First-principles data

- SrCuInS3 (P21/m), electrons: HSE06+SOC S (900 K, doping 1e+18 cm⁻³) -530 μV K⁻¹, S (900 K, doping 1e+19 cm⁻³) -338 μV K⁻¹, S (900 K, doping 1e+20 cm⁻³) -187 μV K⁻¹, S (900 K, doping 1e+21 cm⁻³) -111 μV K⁻¹
- Zr$_2$Pt$_2$GaSb (I$\bar{4}$2d): r²SCAN u$_{rms}$ of Sb along c at 298 K 0.067 Å, u$_{rms}$ of Sb perpendicular to c at 298 K 0.065 Å
- La2Ni4GeP3 (P-4m2): r²SCAN ħω_max 38 meV
- Cu$_3$VSeS$_3$ (R3m): r²SCAN (remark: without LO-TO splitting) highest Γ-point phonon frequency 446 cm^-1